Simulation summary

beta-molybdenum digermanide, lead at the molybdenum position, 11.1% Pb | LDA | mean density of states in a window of roughly ±0.4 eV centred on EF 0.311 states/eV per atom
MgAgCl3 [P21/m], neutral Ag vacancy, 40-atom cell | BLYP (remark: doubtful: the moment doesn't fit the electron count, so bands are partly filled on this k-mesh) | net spin magnetization integrated over the cell 0.614 Bohr magnetons | largest atomic spin magnetic moment 0.050 Bohr magnetons
YSiTe3 [P-31m], antimony at the tellurium position, 1 in 18 | DD-r2SCANH | calculated E_gap (HOMO-LUMO) 0.894 eV | net spin magnetization integrated over the cell 1 Bohr magnetons | largest atomic spin magnetic moment 0.404 Bohr magnetons
Hf2ZrN2 [R3m], carbon at the nitrogen position (site 1 of 2), 1 in 14 | r²SCAN | energy of substitution 1.47 eV
Ba4Ge2O [P21/m], Sn substituting for Ge (site 1 of 2), 1 in 8 | HSE06 | mean density of states in a window of roughly ±0.4 eV centred on EF 0.204 states/eV per atom
beta-lead monoxide, tantalum at the lead position, 1 in 16 | HSE06 | calculated max. energy gap near EF 1.413 eV | calculated E_gap (HOMO-LUMO) 0.000 eV; vs experimental value: undoped PbO (orthorhombic, Pbcm): band gap 2.7 eV (indirect)
LiAuH2 [R-3m], (11-20) face, 7.8 Å film | PBEsol | electron affinity χ 3.81 eV
Zr2N2O [I4/mmm], (100) face, 6.0 Å film | r2SCAN+rVV10 | VBM depth below vacuum 4.77 eV
Zr2CoNi3Ge3 [Amm2] | rSCAN | mean density of states in a window of roughly ±0.4 eV centred on EF 0.638 states/eV per atom
V5Cr4Ni [P4/mmm], (101) face, 8.5 Å film | HSE06 | mean density of states in a window of roughly ±0.2 eV centred on EF 0.559 states/eV per atom
MgIn4Ga4 [I4/mmm], (001) face, 9.4 Å film | GAM (remark: doubtful: it includes the strain energy of another functional's geometry) | surface energy γ 0.40 J m-2
NiAl5 [P4/mmm], (110) surface, 3.9 Å film | HSE06 (remark: doubtful) | mean density of states in a window of roughly ±0.2 eV centred on EF 0.325 states/eV per atom
MoCo3Si5 [I-4m2] | HSE06 | mean density of states in a window of roughly ±0.4 eV centred on EF 0.195 states/eV per atom
InAlAsSb [P3m1], neutral Al-on-Sb antisite, 36-atom cell, from the pure elements | LDA (remark: doubtful: it includes the strain energy of another functional's geometry) | defect formation enthalpy ΔHf 2.19 eV
TaWS2Se2, bromine at the selenium position (next to 1 Ta and 2 W) in a sheet, 1 in 12 | r²SCAN | mean density of states in a window of roughly ±0.4 eV centred on EF 0.376 states/eV per atom
BeSn2ZnTe4 [P-1] | PET-OMAD-S (machine-learned potential) | cell volume per atom 25.3 A^3/atom
V5Pd7 [C2/m], (110) face, 10.3 Å film | HSE06 | workfunction 4.50 eV
β-CsBiS2, (001) face, 10.8 Å film | HSE06 | calculated lowest direct bandgap 2.613 eV; vs experimental value: bulk CsBiS2 (β, CsSbS2 type, P21/c): band gap 1.43 eV
La3YCu4S4Te4 [P1] | PBEsol | electron effective mass 0.29 mₑ
Ru5PdGa6 [Immm], (001) face, 12.7 Å film | r²SCAN | workfunction 4.79 eV
MnNi3 [I4/mmm], neutral Ni-on-Mn antisite, 32-atom cell | r²SCAN (remark: not the ground state) | mean density of states in a window of roughly ±0.4 eV centred on EF 0.889 states/eV per atom | near-EF spin polarization -59.19 % | net spin magnetization integrated over the cell 42.31 Bohr magnetons | largest atomic spin magnetic moment 3.641 Bohr magnetons
Li2TlCl3 [P-4m2] | LDA | cell volume per atom 21.2 A^3/atom
HfNH [F-43m], (110) surface, 8.7 Å film | HSE06 | electron affinity χ 2.47 eV
YPdAs2 [P4/nmm] | PBEsol | mean density of states in a window of roughly ±0.2 eV centred on EF 0.729 states/eV per atom | Voigt–Reuss–Hill shear modulus 43.05 GPa | Hill-averaged Young's modulus 112.5 GPa | elastic constant C11 151.1 GPa | elastic constant C12 70.05 GPa | elastic constant C13 71.53 GPa